Computed values

Task: estimate the r2SCAN result for Ni2In-type dicobalt germanide (remark: without LO-TO splitting).
Answer: highest Γ-point phonon frequency 322 cm^-1